Calculated properties

Within PBEsol, monoclinic Ba-Sr-Ca-Mg compound BaSrCaMg [Pm] (2:2 superlattice) is found to have a Ca–neighbour distance averaged over the 13 closest atoms of 4.012 Å and a Sr–neighbour distance averaged over the 13 closest atoms of 4.047 Å.